{"formula": "Ge4NiPd2Pt", "sg": "Pm", "case": "uniaxial strain ∥ [100]: -0.5%", "xc": "DFT (PBE)", "density of states within about 0.2 eV of the Fermi energy [states/eV per atom]": 0.326, "elastic strain energy [meV atom⁻¹]": 0.125, "longitudinal stress in uniaxial tension (+) or compression (−) [GPa]": -0.570}